Computed values

crystal	system	method	remark	result
perovskite CaTiO3 with 1 Sn for Ti in 8 formula units	stress-free, space group P1, pseudocubic axes a ≤ b ≤ c	PBEsol	not checked against measurements	lattice constant a 3.814 Å; lattice constant b 3.829 Å; lattice constant c 3.833 Å; volume per formula unit 55.95 Å³; mean bond angle at the anions that join octahedra 152.5 degrees; largest deviation of a cell angle from 90° 1.2 degrees
wurtzite Al0.75Sc0.25N with Si on 6.25% of the cation sites and compensating vacancies on 2.08% of the cation sites	(0001) film at -3% biaxial strain, one quasi-random Al32Sc12Si3N48 cell	r2SCAN+rVV10	not checked against measurements	lattice constant a 3.116 Å; lattice constant c 5.128 Å
wz-AlN:Li,Hf with 12.5% Li and 25% Hf as percentages of all cation sites	fully relaxed, single Al₃₀Hf₁₂Li₆N₄₈ SQS	r2SCAN	not checked against measurements	lattice constant a 3.293 Å; lattice constant c 4.910 Å
wurtzite GaN with Zn on 8.33% of the cation sites and Hf on 8.33% of the cation sites	(0001) film at -2% biaxial strain, one quasi-random Ga40Zn4Hf4N48 cell	r2SCAN+rVV10	not checked against measurements	lattice constant a 3.156 Å; lattice constant c 5.258 Å